With DFT (PBEsol), we obtain for Sn$_3$Sr$_9$O$_2$ [P-3m1] a bulk modulus B of 38 GPa.

With DFT (PBEsol), we obtain for TlNa$_4$I$_5$ [Immm] a bulk modulus B of 17 GPa.

Calculations on Ti3MnFe2 [P4/mmm] with DFT (PBEsol) yield a bulk modulus B of 202 GPa.

With DFT (PBEsol), we obtain for ZnPdBaSb$_2$ [P4/nmm] a bulk modulus B of 67 GPa.

Calculations on Sr2AlGeP [P21/m] with DFT (PBEsol) yield a bulk modulus B of 35 GPa.

Calculations on Ga$_3$PtSr [Cmcm] with DFT (PBEsol) yield a bulk modulus B of 80 GPa.

Calculations on ZnCoTe2O6 [P21/c] with MACE-MPA-0 (machine-learned potential) yield a bulk modulus B of 95 GPa.

With DFT-LDA, we obtain for Y2SeSTe [Imm2] a bulk modulus B of 48 GPa.

With DFT (PBEsol), we obtain for TaCsSBr$_4$ [C2] a bulk modulus B of 9 GPa.

With PET-OMat-S (machine-learned potential), we obtain for NiAl2O4 [Fd-3m] a bulk modulus B of 186 GPa.

With SevenNet-l3i5 (machine-learned potential), we obtain for Sc$_4$C$_2$F [R-3m] a bulk modulus B of 98 GPa.

Calculations on AgCoHf$_4$ [P4/mmm] with DFT (r2SCAN) (remark: doubtful) yield a bulk modulus B of 124 GPa.